Within LDA, a 4-layer stack of InSe in AbbA BccB CbbC AccA stacking (stacking written from the bottom layer up, anion sites capitalized) (remark: not checked against measurements) is found to have a VBM relative to the vacuum level above of -5.558 eV and a conduction band edge E<sub>c</sub> relative to the vacuum level on the upper side of -4.867 eV.